crystal	system	method	remark	result
monoclinic HfO2(-111) with hydroxyl coverages of 2.3 OH/nm² (terminal) and 2.3 OH/nm² (bridging)	reaction O-HfBr3* + H2O → O-HfBr2(OH)* + HBr (co-reactant's ligand exchange; following O-H* + HfBr4 → O-HfBr3* + HBr; the grafted Hf is bonded to two O and one OH of the surface), slab model with a 1.31 nm² lateral cell	transition-state theory on r²SCAN+rVV10	this method missed its lab check on barriers; a higher saddle may lie on the way; a lower path may exist; other bonds change too; the barrier may be largely the molecule's release from another site; the products lie above the transition state	log10 of the rate constant in s⁻¹ from the adsorbed state at 100 °C -8.6; log10 of the rate constant in s⁻¹ from the adsorbed state at 200 °C -4.0; log10 of the rate constant in s⁻¹ from the adsorbed state at 300 °C -1.0; log10 of the rate constant in s⁻¹ from the adsorbed state at 400 °C 1.2
fcc Ir Σ9 (221)[1-10] symmetrical tilt grain boundary with C impurity	0.89 nm² per solute atom	r²SCAN	this method missed its lab check	E_seg,min (from a bulk Ir interstitial site, negative if bound) -1.74 eV
zincite (OZn)	point defect Cu_Zn, charge +1, spin 1, about C1 symmetry, nucleus: Zn with 4 O at 1.95 to 2.04 Å, 3.21 Å from the atom with the most spin, mean of 3 alike	r²SCAN on HSE06 geometries	-	quadrupole coupling constant of ⁶⁷Zn 10.1 MHz; spin-up minus spin-down electron count in the atom's Voronoi cell 0.006 electrons
Si(111) with hydrogen termination	reaction SiH3(g) + H* → SiH4(g) (abstraction by a radical) at a surface Si atom, simulation box cross-sectional area: 1.15 nm2	HSE06-D3(BJ)//r²SCAN+rVV10	its k-points omit Γ, so the gap may be too wide	calculated E_LUMO − E_HOMO of the thin slab before the step (surface states counted) 1.68 eV; energy of the slab's highest occupied state with respect to vacuum prior to reaction -5.24 eV; slab ε_LUMO referenced to the vacuum level (before reaction) -3.56 eV; calculated band gap of the thin slab after the reaction step (surface states included, any gas-phase product removed) 1.43 eV; vacuum-referenced highest occupied level of the reacted slab once any volatile product has desorbed -5.24 eV; slab LUMO energy relative to vacuum after the reaction step (any gaseous product removed) -3.81 eV